DFT results

At the HSE06 on r²SCAN geometries level, Hg-doped GaAs (F-43m, 6.9×10²⁰ cm⁻³, 3.12% of Ga sites substituted) (periodic array of neutral dopants, at the undoped r2SCAN lattice, no spin-orbit coupling) (remark: not checked against measurements) shows an energy of the L valley above the CBM (undoped) of 0.411 eV and a change from undoped to doped in the band-edge-referenced energy of the L conduction valley of 0.016 eV.

According to HSE06 on r²SCAN geometries, O-doped SiGe (F-43m, 7.3×10²⁰ cm⁻³, 3.12% of Ge sites substituted) (ordered alloy, periodic array of neutral dopants, at the undoped r2SCAN lattice, site symmetry mm2, no spin-orbit coupling) (remark: not checked against measurements) has an energy of the L valley above the CBM (undoped) of 0.427 eV and a change from undoped to doped in the band-edge-referenced energy of the L conduction valley of 0.080 eV.

At the TASK on r²SCAN geometries level, Tl-doped GaAs (F-43m, 6.9×10²⁰ cm⁻³, 3.12% of Ga sites substituted) (periodic array of neutral dopants, at the undoped r2SCAN lattice, no spin-orbit coupling) (remark: not checked against measurements) shows an energy of the L valley above the CBM (undoped) of 0.337 eV and a change from undoped to doped in the band-edge-referenced energy of the L conduction valley of 0.002 eV.

According to LAK on r²SCAN geometries, Ge-doped AlSb (F-43m, 5.4×10²⁰ cm⁻³, 3.12% of Sb sites substituted) (periodic array of neutral dopants, at the undoped r2SCAN+rVV10 lattice, no spin-orbit coupling) (remark: not checked against measurements) has an energy of the L valley above the CBM (undoped) of 0.216 eV, a change from undoped to doped in the band-edge-referenced energy of the L conduction valley of -0.009 eV, a Γ-valley energy relative to the conduction band minimum in the undoped host of 0.705 eV and a Gamma-valley energy shift with respect to the CB edge due to doping of -0.028 eV.

According to TASK on r²SCAN geometries, Be-doped SiGe (F-43m, 3.7×10²⁰ cm⁻³, 1.56% of Si sites substituted) (ordered alloy, periodic array of neutral dopants, at the undoped r2SCAN lattice, no spin-orbit coupling) (remark: not checked against measurements) has an energy of the L valley above the CBM (undoped) of 0.541 eV and a change from undoped to doped in the band-edge-referenced energy of the L conduction valley of -0.007 eV.

At the HSE06 on r²SCAN geometries level, Zn-doped SiGe (F-43m, 7.3×10²⁰ cm⁻³, 3.12% of Ge sites substituted) (ordered alloy, periodic array of neutral dopants, at the undoped r2SCAN lattice, no spin-orbit coupling) (remark: not checked against measurements) shows an energy of the L valley above the CBM (undoped) of 0.427 eV and a change from undoped to doped in the band-edge-referenced energy of the L conduction valley of 0.015 eV.

According to LAK on r²SCAN geometries, GaP (F-43m) with Al on 3.12% of the Ga sites (7.7×10²⁰ cm⁻³) (periodic array of neutral dopants, at the undoped r2SCAN lattice, no spin-orbit coupling) (remark: not checked against measurements) has an energy of the L valley above the CBM (undoped) of 0.230 eV, a change from undoped to doped in the band-edge-referenced energy of the L conduction valley of 0.020 eV and a Γ-valley energy relative to the conduction band minimum in the undoped host of 0.665 eV.

At the TASK on r²SCAN geometries level, heavily carbon-doped GaP (F-43m, 1.5×10²¹ dopant atoms/cm³ on 6.25% of the gallium sites) (periodic array of neutral dopants, at the undoped r2SCAN lattice, no spin-orbit coupling) (remark: not checked against measurements) shows an energy of the L valley above the CBM (undoped) of 0.239 eV, a Γ-valley energy relative to the conduction band minimum in the undoped host of 0.808 eV and a Gamma-valley energy shift with respect to the CB edge due to doping of 0.246 eV.

At the TASK on r²SCAN geometries level, Tl-doped GaAs (F-43m, 3.4×10²⁰ cm⁻³, 1.56% of Ga sites substituted) (periodic array of neutral dopants, at the undoped r2SCAN lattice, no spin-orbit coupling) (remark: not checked against measurements) shows an energy of the L valley above the CBM (undoped) of 0.338 eV and a change from undoped to doped in the band-edge-referenced energy of the L conduction valley of -0.003 eV.

According to DFT-r2SCAN, Sb-doped ZnTe (F-43m, 5.6×10²⁰ cm⁻³, 3.12% of Te sites substituted) (periodic array of neutral dopants, at the undoped r2SCAN+rVV10 lattice, no spin-orbit coupling) (remark: not checked against measurements) has an energy of the L valley above the CBM (undoped) of 0.355 eV and a change from undoped to doped in the band-edge-referenced energy of the L conduction valley of -0.010 eV.

At the TASK on r²SCAN geometries level, In-doped GaSb (F-43m, 5.5×10²⁰ cm⁻³, 3.12% of Ga sites substituted) (periodic array of neutral dopants, at the undoped r2SCAN+rVV10 lattice, no spin-orbit coupling) (remark: not checked against measurements) shows an energy of the L valley above the CBM (undoped) of 0.225 eV, a change from undoped to doped in the band-edge-referenced energy of the L conduction valley of -0.013 eV, a height of the valley at 0.81 of the Γ-to-X distance above the bottom of the conduction band in the pure host of 0.684 eV and a Δ-valley shift with respect to the CB edge due to doping (valley at 0.81 of Γ→X) of -0.024 eV.

At the DFT-r2SCAN level, AlSb (F-43m) with Si on 6.25% of the Sb sites (1.1×10²¹ cm⁻³) (periodic array of neutral dopants, at the undoped r2SCAN+rVV10 lattice, no spin-orbit coupling) (remark: not checked against measurements) shows an energy of the L valley above the CBM (undoped) of 0.229 eV, a change from undoped to doped in the band-edge-referenced energy of the L conduction valley of 0.001 eV, a Γ-valley energy relative to the conduction band minimum in the undoped host of 0.626 eV and a Gamma-valley energy shift with respect to the CB edge due to doping of -0.004 eV.

At the HSE06 on r²SCAN geometries level, Al-doped GaAs (F-43m, 6.9×10²⁰ cm⁻³, 3.12% of Ga sites substituted) (periodic array of neutral dopants, at the undoped r2SCAN lattice, no spin-orbit coupling) (remark: not checked against measurements) shows an energy of the L valley above the CBM (undoped) of 0.411 eV and a change from undoped to doped in the band-edge-referenced energy of the L conduction valley of -0.011 eV.

According to LAK on r²SCAN geometries, Tl-doped GaSb (F-43m, 5.5×10²⁰ cm⁻³, 3.12% of Ga sites substituted) (periodic array of neutral dopants, at the undoped r2SCAN+rVV10 lattice, no spin-orbit coupling) (remark: not checked against measurements) has an energy of the L valley above the CBM (undoped) of 0.126 eV, a change from undoped to doped in the band-edge-referenced energy of the L conduction valley of -0.001 eV, a height of the valley at 0.81 of the Γ-to-X distance above the bottom of the conduction band in the pure host of 0.455 eV and a Δ-valley shift with respect to the CB edge due to doping (valley at 0.81 of Γ→X) of 0.003 eV.

At the TASK on r²SCAN geometries level, Si-doped AlSb (F-43m, 5.4×10²⁰ cm⁻³, 3.12% of Sb sites substituted) (periodic array of neutral dopants, at the undoped r2SCAN+rVV10 lattice, no spin-orbit coupling) (remark: not checked against measurements) shows an energy of the L valley above the CBM (undoped) of 0.373 eV, a change from undoped to doped in the band-edge-referenced energy of the L conduction valley of 0.003 eV, a Γ-valley energy relative to the conduction band minimum in the undoped host of 0.956 eV and a Gamma-valley energy shift with respect to the CB edge due to doping of 0.004 eV.

According to TASK on r²SCAN geometries, S-doped GaSb (F-43m, 2.7×10²⁰ cm⁻³, 1.56% of Sb sites substituted) (periodic array of neutral dopants, at the undoped r2SCAN+rVV10 lattice, no spin-orbit coupling) (remark: not checked against measurements) has an energy of the L valley above the CBM (undoped) of 0.217 eV and a height of the valley at 0.81 of the Γ-to-X distance above the bottom of the conduction band in the pure host of 0.670 eV.

According to TASK on r²SCAN geometries, Si-doped GaSb (F-43m, 5.5×10²⁰ cm⁻³, 3.12% of Ga sites substituted) (periodic array of neutral dopants, at the undoped r2SCAN+rVV10 lattice, no spin-orbit coupling) (remark: not checked against measurements) has an energy of the L valley above the CBM (undoped) of 0.225 eV, a change from undoped to doped in the band-edge-referenced energy of the L conduction valley of -0.010 eV, a height of the valley at 0.81 of the Γ-to-X distance above the bottom of the conduction band in the pure host of 0.684 eV and a Δ-valley shift with respect to the CB edge due to doping (valley at 0.81 of Γ→X) of 0.005 eV.

According to TASK on r²SCAN geometries, ZnTe (F-43m) with As on 3.12% of the Te sites (5.6×10²⁰ cm⁻³) (periodic array of neutral dopants, at the undoped r2SCAN+rVV10 lattice, no spin-orbit coupling) (remark: not checked against measurements) has an energy of the L valley above the CBM (undoped) of 0.259 eV and a change from undoped to doped in the band-edge-referenced energy of the L conduction valley of 0.025 eV.